Calculated properties

With ωB97X-D3(BJ), we obtain for gas-phase ligand exchange between TiH2Br2 and BH3 to form TiH3Br and BH2Br a Ti-H distance (new bond in the first product) of 1.68 Å, a Ti-H Mayer bond order (new bond in the first product) of 0.97, a Hirshfeld charge on the Ti in the first product of 0.49 e, a B-Br distance (new bond in the second product) of 1.89 Å, a B-Br Mayer bond order (new bond in the second product) of 1.34 and a Hirshfeld charge on the B in the second product of 0.15 e.